Computed values

formula & symmetry & method & CIE L* & CIE 1976 a* coordinate & CIELAB b* & C* \\
\hline
C2CrV & R-3m & r²SCAN & 81 & -4 & 5 & 7 \\
CO2Zr6 & P-31m & r²SCAN & 73 & 2 & 0.00 & 2 \\